{"compound": "slab model of the tetragonal Hf₀.₅Zr₀.₅O₂ (110) surface (P42/nmc, free-standing, 6 cation layers)", "system": "Miller indices referred to a 3.6 × 3.6 × 5.2 Å cell, alternating Hf and Zr planes, 4 H₂O adsorbed per 26 Å² cell on each surface", "method": "one-shot HSE06 on r²SCAN+rVV10 orbitals and geometries", "remark": "this method missed its lab check; some molecules are loosely bound and turn easily; sensitive to the arrangement of H; the k-mesh can miss a band edge", "ionization energy from the bulk VBM averaged over both surfaces [eV]": 7.41}
{"compound": "a free-standing (110) film of 4 cation layers cut from non-polar orthorhombic (Pbcn) ZrO2", "system": "indexed on a 5.0 × 5.6 × 5.2 Å cell, bare", "method": "one-shot HSE06 on r²SCAN+rVV10 orbitals and geometries", "remark": "not checked against measurements; the Pbcn crystal isn't quite a minimum; it may have no barrier to the lower form; only metastable; the k-mesh can miss a band edge", "ionisation potential averaged over the two faces [eV]": 6.95, "EA (average of both surfaces) [eV]": 1.54, "calculated band-gap energy (counting any surface states) [eV]": 5.4}
{"compound": "a free-standing (112) film of 5 cation layers cut from tetragonal (P42/nmc) HfO2", "system": "indexed on a 3.6 × 3.6 × 5.2 Å cell, bare, held to its symmetry", "method": "r²SCAN+rVV10", "remark": "the same calculation in HSE06 missed its lab check; keeps its phase only while its symmetry is held; the k-mesh can miss a band edge", "ionization energy from the bulk VBM averaged over both surfaces [eV]": 6.70}